First-principles data

Task: estimate the WC result for Mg2CdZnO4 (P4/mmm) (remark: doubtful: the gap is so narrow that the bands may be crossed or inverted).
Answer: computed Eg 0.09 eV

As measured, ScCuO2 (phase not stated) at ambient pressure has an optical gap of 3.3 eV.
Q: What does PBE+SOC give for 2H-ScCuO2 (P63/mmc) (at 3 GPa)?
A: The computed Eg is 2.37 eV.

Q: What does DFT (r2SCAN) give for In4GaAlAs6 (Cm) (P = 3 GPa)?
A: The computed Eg is 0.71 eV.

Q: What does DFT (r2SCAN) give for CaYAl8 (Cmmm) (+2.4% axial strain in the [010] direction)?
A: The computed Eg is 0.00 eV.

Q: What does DFT (PBE) give for PdAuSn8 (C222) (P = 2 GPa)?
A: The computed Eg is 0.00 eV.

Task: estimate the WC result for In2GeSiO7 (Cm).
Answer: computed Eg 2.36 eV

Q: What does HSEsol give for Al8Te2Se3S3 (P3m1) (cell parameters taken from Ga8Te2Se3S3)?
A: The computed Eg is 1.28 eV.

Q: What does revPBE give for Na2Al2SiSb (P4mm)?
A: The computed Eg is 0.00 eV.

When GaAs (F-43m) is measured, the band gap is 1.42 eV (300 K, bulk).
Task: estimate the GW (G0W0@PBE) result for wurtzite gallium arsenide (P6_3mc).
Answer: computed Eg 0.91 eV

Q: What does LDA (VWN) give for fluorite-type cobalt disilicide (Fm-3m) (-1.5% equibiaxial strain in (001))?
A: The computed Eg is 0.00 eV.

Q: What does DFT (PBEsol) give for Sn2GeSiO8 (Pm) (+0.5% equibiaxial strain in (001))?
A: The computed Eg is 1.08 eV.

Task: estimate the rVV10 result for ScGe2SbTe5 (P3m1).
Answer: computed Eg 0.43 eV

Q: What does DFT (PBEsol) give for CdHgBe2S4 (P3m1)?
A: The computed Eg is 0.88 eV.

Task: estimate the PBE0@PBE result for Ba2BeO3 (Cmce).
Answer: computed Eg 5.22 eV

Q: What does revPBE give for AlYO3 (P3m1) (remark: doubtful: it relaxed to a cell whose proportions differ from the given one's by over 8%)?
A: The computed Eg is 2.50 eV.

Task: estimate the PBE0@PBE result for W4Se7Te (P3m1) (-1.5% equibiaxial strain in (0001)).
Answer: computed Eg 1.78 eV

Q: What does DFT-LDA give for Cr7MoN8 (Cm) (remark: doubtful)?
A: The computed Eg is 0.00 eV.

Task: estimate the DFT (PBEsol) result for D022 vanadium trialuminide (+3.6% equibiaxial strain in (001)).
Answer: computed Eg 0.00 eV

Task: estimate the rev-vdW-DF2 result for Si7C4Ge3 (R3m).
Answer: computed Eg 0.00 eV

Q: What does HSEsol give for strontium hydride (P4_2/mnm)?
A: The computed Eg is 3.22 eV.

When unstrained HfSiO4 (amorphous) is measured, the band gap is 6.0 eV.
Task: estimate the GW (G0W0@PBE) result for hafnium silicate (Cmmm) (cell parameters taken from GeSiO4).
Answer: computed Eg 3.95 eV

Task: estimate the GLLB-SC result for HfSiC2 (P3m1) (P3m1 site ordering, fraction of unlike pairs = 25%).
Answer: computed Eg 2.16 eV

Task: estimate the DFT-LDA result for Pb3TaPO8 (R3m).
Answer: computed Eg 2.72 eV

Task: estimate the MS2 result for NiCuAl2 (P4/mmm) (+4.5% biaxial strain in the (001) plane, other dimensions held).
Answer: computed Eg 0.00 eV